Simulation summary

Ti2Ge (No. 62) / r2SCAN / enthalpy of formation -0.63 eV per atom
Tl3AsSe4 (No. 62) / r²SCAN+rVV10 / enthalpy of formation -0.33 eV per atom
Zr15N16 (P-1) / PBEsol / enthalpy of formation -1.88 eV per atom
Hf5Si3N (No. 193) / r2SCAN / enthalpy of formation -1.11 eV per atom
MgCdZn2O4 (No. 121) / HSE06 / enthalpy of formation -1.68 eV per atom
Y3Ti5N8 (No. 166) / r2SCAN / enthalpy of formation -1.80 eV per atom
Tl8Ti8W7O34(SO6)F8 (No. 5) / r²SCANh / enthalpy of formation -2.46 eV per atom
LiInSiO4 (No. 62) / r2SCAN / enthalpy of formation -2.50 eV per atom
InGa2AlO6 (No. 11) / r2SCAN / enthalpy of formation -2.30 eV per atom
Na2Mg(CO3)2 (R-3) / r2SCAN / enthalpy of formation -2.04 eV per atom
ZrSb (Cmcm) / r2SCAN / enthalpy of formation -0.81 eV per atom
Hf3SnO8 (P-1) / r2SCAN / enthalpy of formation -3.28 eV per atom
Sc3SbTe2 (No. 12) / r²SCAN+rVV10 / enthalpy of formation -1.27 eV per atom
Gd3MgO (Pm-3m) / r2SCAN / enthalpy of formation -1.24 eV per atom
BaCa2Al2Si2 (No. 71) / r2SCAN / enthalpy of formation -0.47 eV per atom
1T-titanium disulphide (No. 164) / r²SCAN+rVV10 / enthalpy of formation -1.52 eV per atom [experiment: formation enthalpy = -407.1 kJ/mol (hexagonal, 298 K)]
Rb2SnAs2Se6 (No. 147) / r²SCAN+rVV10 / enthalpy of formation -0.67 eV per atom
Cu2MgSnTe4 (No. 121) / HSE06 / enthalpy of formation -0.45 eV per atom
sodium lanthanum double sulfate (No. 2) / HSE06 / enthalpy of formation -2.17 eV per atom
BIBO (BIBO) / r²SCANh / enthalpy of formation -2.31 eV per atom
samarium tritelluride (No. 63) / r²SCAN+D4 / enthalpy of formation -1.14 eV per atom
LiSrMgGaS4 (No. 82) / r2SCAN / enthalpy of formation -1.59 eV per atom
cadmium monoxide (No. 221) / HSE06 / enthalpy of formation -0.57 eV per atom [experiment: CdO (rock-salt): formation enthalpy = -257 kJ/mol (298 K)]
Sc5AsTe5 (No. 8) / r2SCAN / enthalpy of formation -1.43 eV per atom